Within DFT (PBEsol), AlCdZr$_2$Ni$_4$In$_2$ [Amm2] (remark: doubtful: the cell and its end members may not have kept one structure) is found to have an energy of mixing from CdZrNi2In and AlZrNi2In in the Cmmm structure of 2.405 meV/atom.